Relaxed structures from a DFT study of Cu on In's site at the P core of the perfect 60° dislocation in InP (F-43m)

They can include metastable forms and reference structures, such as a clean host or a free molecule. Learned potentials proposed many of the starting structures, and made any amorphous part.

The defect in the dipole's cell (CuIn287P288, charge +2), relaxed in r2SCAN:
576
Lattice="19.6787 -20.5315 -0.9592 23.5939 20.5315 0.4259 0 0 16.707" pbc="T T T"
P 25.752 -0.468 -0.316
In 19.028 -2.965 -0.068
P 16.672 -3.863 0.015
P 23.93 -3.845 -0.041
In 26.344 -2.985 -0.036
P 21.712 -7.253 0.129
In 24.12 -6.407 0.105
P 31.575 -3.563 0.106
P 21.533 -17.537 0.202
In 23.991 -16.673 0.187
P 24.145 -14.104 0.227
In 26.592 -13.28 0.242
P 26.647 -10.687 0.207
In 21.782 -9.816 0.202
In 29.075 -9.798 0.242
P 29.089 -7.186 0.157
In 16.895 -6.413 0.187
In 31.517 -6.219 0.208
In 16.812 -16.691 0.26
P 16.958 -14.139 0.326
In 19.347 -13.241 0.256
P 19.382 -10.682 0.254
P 14.534 -7.307 0.333
In 12.03 -3.216 0.288
In 14.615 -9.847 0.359
In 34.206 -2.887 0.412
P 12.232 -10.691 0.513
In 9.789 -6.584 0.611
P 42.197 -0.469 0.57
In 37.478 0.438 0.61
P 7.389 -7.323 0.741
P 35.005 -0.41 0.691
P 9.731 -4.079 0.75
P 38.004 2.959 0.764
In 5.385 -2.935 0.893
In 33.449 4.071 0.937
In 35.853 7.317 0.877
P 33.439 6.579 0.994
P 6.151 -0.455 1.079
In 8.668 0.42 1.129
In 1.395 0.455 1.073
P 31.092 3.185 1.072
In 31.005 10.688 1.092
P 9.245 2.927 1.205
In 28.655 7.351 1.174
P 28.612 9.877 1.2
P 11.775 6.298 1.301
P 26.306 6.423 1.309
P 14.21 9.847 1.28
P 21.487 9.82 1.348
In 16.649 10.688 1.34
In 23.886 10.697 1.306
P 16.731 13.269 1.335
P 23.957 13.254 1.339
In 26.349 14.158 1.282
In 11.799 3.678 1.365
In 26.443 3.878 1.369
P 19.116 6.402 1.404
In 14.194 7.24 1.356
In 21.523 7.26 1.383
In 19.179 14.102 1.368
P 19.419 16.663 1.432
P 26.568 16.707 1.372
In 21.882 17.55 1.428
P 16.857 2.979 1.489
P 24.099 2.96 1.488
In 19.27 3.843 1.504
P 14.909 -0.508 1.602
P 29.318 -0.416 1.733
In 17.276 0.436 1.678
In 24.509 0.428 1.733
P 22.134 -0.459 1.752
P 20.258 -3.842 2.039
In 22.65 -2.986 2.014
In 31.425 0.86 2.028
P 27.677 -3.799 2.087
In 15.485 -3.005 2.094
In 30.121 -2.89 2.133
P 25.376 -7.247 2.203
In 20.482 -6.398 2.203
In 27.797 -6.377 2.226
P 17.947 -17.578 2.336
In 20.361 -16.661 2.288
P 20.528 -14.102 2.336
In 22.943 -13.234 2.307
P 22.995 -10.668 2.29
P 30.276 -10.715 2.348
In 18.188 -9.819 2.34
In 25.417 -9.823 2.283
P 18.098 -7.265 2.276
P 32.73 -7.153 2.321
In 15.807 -13.244 2.414
P 15.808 -10.702 2.429
In 13.353 -6.51 2.446
P 13.199 -3.982 2.39
In 35.204 -6.381 2.461
P 35.396 -3.803 2.506
In 11.034 -9.892 2.618
In 37.916 -2.988 2.56
P 10.99 -7.374 2.679
P 38.583 -0.484 2.685
In 41.04 0.424 2.651
In 34.056 0.686 2.82
In 6.274 -6.44 2.857
In 8.756 -3.145 2.916
In 36.95 3.927 2.861
P 37.01 6.456 2.948
P 6.369 -3.9 2.985
P 34.558 3.169 3.002
In 32.254 7.377 3.098
P 2.531 -0.432 3.169
In 5.021 0.453 3.189
P 5.498 2.99 3.248
In 29.913 4.046 3.173
P 29.865 6.556 3.248
P 32.21 9.892 3.163
P 9.542 -0.711 3.312
In 8 3.781 3.3
P 8.112 6.367 3.309
In 27.44 10.725 3.302
In 10.565 7.202 3.38
In 25.11 7.281 3.402
P 17.864 9.823 3.434
P 25.064 9.831 3.389
In 20.286 10.675 3.438
In 13.003 10.757 3.354
P 27.475 13.264 3.362
In 22.787 14.118 3.435
P 13.146 2.879 3.472
P 27.641 3.011 3.462
P 15.455 6.392 3.458
P 22.73 6.397 3.474
In 17.881 7.251 3.484
P 20.369 13.24 3.453
P 23.033 16.674 3.508
In 25.459 17.591 3.475
In 13.6 0.328 3.607
P 20.508 2.972 3.611
In 15.568 3.816 3.552
In 22.892 3.844 3.566
P 18.512 -0.446 3.816
In 20.9 0.431 3.815
In 28.07 0.5 3.781
P 25.748 -0.469 3.853
P 23.924 -3.848 4.124
In 19.043 -2.969 4.112
In 26.338 -2.987 4.136
P 16.691 -3.867 4.203
P 21.708 -7.256 4.297
P 29.089 -7.183 4.333
In 24.117 -6.411 4.277
P 31.576 -3.562 4.283
P 21.522 -17.532 4.373
In 16.814 -16.692 4.43
In 23.972 -16.649 4.367
P 24.138 -14.086 4.4
In 26.581 -13.256 4.422
In 19.348 -13.245 4.429
P 19.379 -10.685 4.422
P 26.644 -10.671 4.384
In 21.78 -9.819 4.375
In 29.076 -9.795 4.419
In 16.902 -6.417 4.366
In 31.517 -6.217 4.385
P 11.448 -0.687 4.418
P 16.956 -14.138 4.489
In 14.627 -9.886 4.532
P 14.558 -7.355 4.508
In 12.055 -3.143 4.515
In 34.21 -2.886 4.588
P 12.235 -10.706 4.685
P 42.16 -0.469 4.736
In 9.808 -6.613 4.803
In 37.489 0.438 4.782
P 7.4 -7.333 4.926
P 35.014 -0.41 4.864
P 38.005 2.961 4.935
P 9.788 -4.116 4.973
In 5.363 -2.935 5.104
In 33.447 4.065 5.113
In 35.852 7.305 5.051
In 1.335 0.467 5.234
P 31.091 3.179 5.247
P 33.437 6.572 5.169
P 6.103 -0.456 5.33
In 31.007 10.679 5.271
In 8.642 0.392 5.437
P 9.229 2.901 5.427
In 28.656 7.348 5.351
P 28.612 9.874 5.378
In 11.794 3.624 5.533
In 26.444 3.878 5.545
P 11.775 6.261 5.484
P 26.306 6.422 5.486
In 14.188 7.225 5.53
P 14.206 9.835 5.457
P 21.482 9.814 5.526
In 16.644 10.681 5.516
In 23.88 10.693 5.484
P 23.948 13.25 5.518
P 16.725 13.263 5.512
In 19.173 14.097 5.543
In 26.34 14.15 5.465
P 19.11 6.393 5.582
In 21.516 7.254 5.56
P 19.406 16.659 5.604
P 26.553 16.7 5.563
In 21.864 17.546 5.595
P 16.847 2.962 5.672
P 24.101 2.96 5.665
In 19.262 3.831 5.683
P 14.866 -0.533 5.83
P 22.153 -0.461 5.928
P 29.313 -0.418 5.908
In 17.244 0.415 5.875
In 24.522 0.429 5.91
P 20.277 -3.848 6.215
In 22.664 -2.989 6.189
In 31.425 0.851 6.196
P 27.672 -3.801 6.261
In 15.519 -3.005 6.293
In 30.117 -2.892 6.308
P 25.371 -7.248 6.38
In 20.49 -6.402 6.379
In 27.793 -6.378 6.403
P 17.943 -17.574 6.513
In 20.36 -16.663 6.471
P 20.525 -14.103 6.515
In 22.942 -13.236 6.494
P 22.99 -10.668 6.469
P 30.275 -10.718 6.522
In 18.193 -9.829 6.515
In 25.413 -9.825 6.467
P 18.108 -7.276 6.451
P 32.729 -7.156 6.497
P 13.259 -4.058 6.535
In 15.813 -13.266 6.589
P 15.819 -10.729 6.605
In 13.37 -6.582 6.613
In 35.203 -6.383 6.638
P 35.396 -3.805 6.684
In 37.917 -2.988 6.74
In 11.039 -9.929 6.798
In 41.042 0.426 6.839
P 11.001 -7.416 6.867
P 38.584 -0.483 6.865
In 6.275 -6.45 7.034
In 34.057 0.682 6.992
In 36.95 3.92 7.038
In 8.787 -3.201 7.131
P 37.01 6.448 7.124
P 6.382 -3.911 7.172
P 34.557 3.165 7.179
P 2.423 -0.426 7.337
In 4.861 0.493 7.335
In 29.914 4.038 7.349
In 32.252 7.362 7.275
P 32.21 9.876 7.34
P 5.467 3.007 7.421
P 29.863 6.547 7.425
In 7.969 3.814 7.492
P 8.098 6.39 7.483
In 10.559 7.198 7.55
In 27.438 10.721 7.479
In 13.001 10.754 7.53
P 27.474 13.261 7.541
P 27.64 3.007 7.638
P 15.442 6.373 7.637
In 25.109 7.28 7.578
P 17.855 9.812 7.61
P 25.061 9.829 7.566
In 20.277 10.668 7.615
P 20.357 13.232 7.63
In 22.771 14.111 7.612
In 25.409 17.59 7.646
P 9.56 -0.775 7.717
P 13.116 2.844 7.678
In 15.555 3.796 7.734
In 22.894 3.844 7.741
P 22.73 6.397 7.651
In 17.87 7.239 7.661
P 22.997 16.668 7.683
P 20.51 2.97 7.788
In 13.673 0.334 7.908
P 18.542 -0.453 7.983
P 25.75 -0.47 8.034
In 20.921 0.432 7.986
In 28.072 0.497 7.96
P 23.926 -3.846 8.306
In 19.075 -2.972 8.291
In 26.34 -2.988 8.315
P 16.733 -3.887 8.378
P 21.707 -7.255 8.478
P 29.087 -7.187 8.508
In 16.917 -6.436 8.545
In 24.116 -6.409 8.456
P 31.574 -3.564 8.458
P 21.518 -17.532 8.559
In 16.814 -16.693 8.613
In 23.973 -16.662 8.569
P 24.137 -14.095 8.585
In 26.584 -13.273 8.622
In 19.347 -13.245 8.609
P 19.377 -10.684 8.605
P 26.642 -10.681 8.566
In 21.778 -9.818 8.555
In 29.072 -9.799 8.596
In 31.515 -6.22 8.561
P 16.955 -14.139 8.675
In 14.638 -9.921 8.708
P 14.581 -7.395 8.681
In 12.115 -3.431 8.673
In 34.207 -2.888 8.765
P 11.527 -0.925 8.755
P 12.239 -10.72 8.873
P 42.157 -0.468 8.93
In 9.802 -6.681 8.988
P 35.01 -0.411 9.041
In 37.486 0.436 8.962
P 7.388 -7.36 9.102
P 38.004 2.959 9.114
P 9.789 -4.19 9.182
In 5.309 -2.936 9.25
In 35.854 7.292 9.232
In 33.448 4.06 9.291
P 33.437 6.566 9.348
P 31.091 3.176 9.425
In 31.001 10.655 9.446
P 5.901 -0.423 9.452
In 1.336 0.468 9.457
In 28.652 7.338 9.527
In 8.326 0.431 9.606
P 9.164 2.891 9.59
P 14.202 9.829 9.633
P 28.604 9.862 9.554
In 26.329 14.15 9.638
In 11.736 3.63 9.716
In 26.443 3.873 9.721
P 11.757 6.262 9.659
P 26.302 6.416 9.663
In 14.177 7.218 9.707
In 21.518 7.255 9.736
P 21.479 9.814 9.702
In 16.64 10.677 9.693
In 23.877 10.691 9.66
P 23.94 13.247 9.693
P 16.723 13.259 9.689
In 19.17 14.096 9.723
P 26.51 16.701 9.727
P 24.099 2.957 9.841
P 19.11 6.397 9.759
P 19.404 16.658 9.787
In 21.862 17.547 9.786
P 16.851 2.966 9.852
In 19.266 3.838 9.858
P 14.971 -0.533 10.024
In 17.323 0.433 10.046
P 22.149 -0.462 10.113
P 29.315 -0.419 10.087
In 24.52 0.426 10.09
P 20.278 -3.848 10.408
P 27.675 -3.801 10.439
In 22.666 -2.988 10.374
In 31.426 0.85 10.379
In 15.572 -3.02 10.458
In 30.119 -2.893 10.486
P 22.99 -10.667 10.647
In 25.412 -9.82 10.643
P 18.109 -7.274 10.642
P 25.372 -7.245 10.557
In 20.492 -6.403 10.563
In 27.794 -6.378 10.579
P 17.941 -17.575 10.695
In 20.358 -16.663 10.657
P 20.524 -14.102 10.695
In 22.94 -13.234 10.674
P 30.272 -10.719 10.698
In 18.191 -9.828 10.7
P 32.728 -7.157 10.673
P 13.36 -4.158 10.711
In 15.812 -13.26 10.777
P 15.815 -10.721 10.805
In 13.406 -6.67 10.805
In 35.201 -6.383 10.815
P 35.394 -3.805 10.862
In 37.914 -2.989 10.921
In 11.039 -9.94 10.986
P 38.577 -0.484 11.046
In 41.033 0.426 11.027
P 11.014 -7.427 11.056
P 11.391 -0.888 11.116
In 6.259 -6.455 11.197
In 8.655 -3.101 11.206
In 34.058 0.681 11.172
In 36.951 3.918 11.218
P 6.305 -3.921 11.321
P 37.012 6.446 11.308
P 34.558 3.165 11.358
P 2.462 -0.428 11.546
In 29.913 4.039 11.526
In 32.252 7.361 11.454
P 32.209 9.875 11.52
In 4.935 0.461 11.638
P 5.481 2.992 11.615
P 29.862 6.548 11.602
P 9.309 -0.649 11.695
In 8.005 3.746 11.736
P 8.104 6.35 11.676
In 10.548 7.197 11.734
P 25.059 9.826 11.742
In 27.434 10.717 11.654
In 12.999 10.752 11.706
P 27.463 13.255 11.711
P 27.64 3.008 11.816
P 15.444 6.384 11.811
P 22.729 6.395 11.827
In 17.873 7.244 11.838
In 25.109 7.277 11.755
P 17.857 9.816 11.788
In 20.28 10.671 11.793
P 20.36 13.235 11.808
In 22.776 14.114 11.792
In 25.426 17.595 11.845
In 13.573 0.403 11.939
P 13.097 2.912 11.856
In 15.553 3.811 11.911
In 22.895 3.843 11.918
P 23.01 16.67 11.868
P 20.511 2.97 11.963
In 28.073 0.498 12.138
P 18.538 -0.451 12.179
P 25.752 -0.471 12.212
In 20.921 0.433 12.176
P 23.93 -3.847 12.488
In 19.068 -2.971 12.484
In 26.343 -2.988 12.494
In 24.119 -6.41 12.635
P 16.716 -3.867 12.589
P 31.575 -3.562 12.636
In 12.01 -3.204 12.591
P 21.521 -17.534 12.739
In 23.977 -16.657 12.742
P 26.643 -10.672 12.739
In 21.781 -9.819 12.735
P 21.711 -7.256 12.659
P 29.088 -7.183 12.685
In 16.914 -6.42 12.73
In 31.517 -6.218 12.738
In 16.813 -16.692 12.794
P 24.139 -14.09 12.762
In 26.586 -13.26 12.786
In 19.348 -13.245 12.789
P 19.38 -10.685 12.785
In 29.074 -9.795 12.771
P 16.956 -14.138 12.858
In 14.637 -9.903 12.915
P 14.579 -7.373 12.916
In 34.208 -2.887 12.944
P 12.243 -10.717 13.059
In 9.82 -6.564 13.136
P 42.159 -0.468 13.112
In 37.485 0.436 13.144
P 35.01 -0.411 13.222
P 7.416 -7.31 13.265
P 9.755 -4.041 13.254
P 38.004 2.959 13.295
In 5.367 -2.834 13.426
In 35.855 7.295 13.414
In 33.448 4.063 13.469
P 33.438 6.569 13.528
P 6.306 -0.427 13.595
Cu 8.619 0.385 13.635
In 1.34 0.46 13.643
P 31.09 3.18 13.603
In 31.017 10.696 13.62
In 28.66 7.355 13.704
P 28.621 9.883 13.729
P 9.208 2.669 13.759
P 11.762 6.267 13.833
P 26.311 6.426 13.839
P 14.204 9.834 13.809
In 23.883 10.697 13.837
In 26.347 14.167 13.813
In 11.659 3.631 13.894
In 26.447 3.881 13.899
P 19.111 6.394 13.934
In 14.177 7.222 13.883
In 21.518 7.256 13.913
P 21.484 9.816 13.879
In 16.642 10.681 13.87
P 16.725 13.263 13.866
P 23.956 13.255 13.869
In 19.173 14.098 13.9
P 26.574 16.716 13.907
P 16.846 2.971 14.022
P 24.104 2.962 14.018
In 19.266 3.832 14.033
P 19.407 16.66 13.965
In 21.866 17.547 13.966
P 14.8 -0.505 14.122
In 17.215 0.423 14.19
P 22.158 -0.46 14.29
P 29.313 -0.418 14.265
In 24.526 0.432 14.268
P 20.28 -3.846 14.59
P 27.676 -3.801 14.618
In 15.453 -2.997 14.623
In 22.667 -2.987 14.553
In 31.423 0.854 14.555
P 25.374 -7.247 14.737
In 20.493 -6.401 14.741
In 30.119 -2.892 14.663
In 20.361 -16.662 14.831
In 22.944 -13.235 14.849
P 22.993 -10.668 14.826
In 25.416 -9.823 14.821
P 18.111 -7.271 14.819
P 32.73 -7.152 14.85
In 27.796 -6.378 14.758
P 13.142 -3.935 14.809
P 17.944 -17.576 14.874
P 20.527 -14.102 14.873
P 30.275 -10.71 14.874
In 18.194 -9.824 14.876
In 15.811 -13.257 14.958
P 15.82 -10.718 14.993
In 13.341 -6.475 14.956
In 35.204 -6.38 14.992
P 35.397 -3.803 15.04
In 11.036 -9.888 15.148
In 37.918 -2.988 15.099
P 10.991 -7.367 15.212
P 38.582 -0.483 15.226
In 41.039 0.425 15.208
In 34.053 0.684 15.349
In 6.277 -6.43 15.369
In 8.741 -3.066 15.384
In 36.95 3.921 15.396
P 6.376 -3.892 15.476
P 34.557 3.166 15.536
P 37.012 6.449 15.488
P 9.501 -0.597 15.559
In 5.058 0.439 15.639
In 32.255 7.38 15.629
P 2.543 -0.434 15.691
In 29.915 4.047 15.704
P 32.212 9.896 15.694
P 5.505 2.985 15.772
In 8.023 3.755 15.755
P 8.113 6.355 15.827
P 29.867 6.558 15.779
In 27.442 10.728 15.829
In 10.554 7.208 15.897
In 25.111 7.282 15.931
P 25.066 9.832 15.917
In 13.003 10.758 15.881
P 27.481 13.267 15.886
P 13.129 2.937 15.997
P 27.643 3.013 15.993
P 15.455 6.404 15.988
P 22.731 6.397 16.003
In 17.883 7.255 16.014
P 17.864 9.826 15.963
In 20.286 10.677 15.968
P 20.369 13.24 15.984
In 22.786 14.119 15.966
P 23.03 16.674 16.04
In 25.451 17.6 16.001
P 20.509 2.971 16.139
In 15.57 3.834 16.083
In 22.894 3.844 16.094
In 13.64 0.44 16.195
P 18.502 -0.445 16.316
In 20.895 0.43 16.331
In 28.073 0.502 16.316
P 11.396 -0.776 16.533
